CrMn2Sn (Fm-3m) (on the lattice of WMn2Sn) was studied in GGA-PBE (remark: doubtful: the cells may be in different spin or electronic states, so their differences needn't come from the stated change), where its net magnetization equals 0.6 Bohr magnetons per atom.
HfZrO$_4$ (I$\bar{4}$m2, no. 119) was studied in PBE0, where its calculated lowest direct bandgap equals 6.741 eV.
NbTaK$_2$O$_6$ (Amm2, no. 38) was studied in LDA (remark: doubtful), where its harmonic mean of the directional hole effective masses equals 1.465 mₑ.
Within PET-OMat-S (machine-learned potential), GaAuTe$_2$ (R3m, no. 160) is found to have a modulus of rigidity (Hill average) of 11.87 GPa, a polycrystalline Young's modulus (Hill) of 32.52 GPa, a second-order elastic constant C$_{11}$ of 64.54 GPa, a second-order elastic constant C$_{12}$ of 44.85 GPa, a second-order elastic constant C$_{13}$ of 22.66 GPa and a second-order elastic constant C$_{33}$ of 66.43 GPa.
Within PET-OMat-S (machine-learned potential), a sheet of NbSn2SSe5 (+2% biaxial strain in its plane) is found to have a strain energy per atom of 6.373 meV atom⁻¹ and a mean in-plane 2D stress (positive = tensile) of 1.162 N/m.
Within PBE+D3(BJ), WMoS2Se2 (Cm) is found to have a wavenumber of the lowest-lying optical phonon at the Brillouin zone centre (negative if imaginary) of 117.5 cm⁻¹, a ⟨ε$_∞$⟩ of 13.32 and a directionally averaged long-wavelength refractive index of 3.649.
Within GGA-PBEsol, IrP$_2$ (P2$_1$/c, no. 14) is found to have a formation energy per atom of -0.8 eV/atom.
Within GGA-PBEsol, Al$_2$Ga$_5$InN$_8$ (I$\bar{4}$m2, no. 119) (+1% isotropic strain within the (001) plane) is found to have an out-of-plane strain normal to (001) of -1.131 %.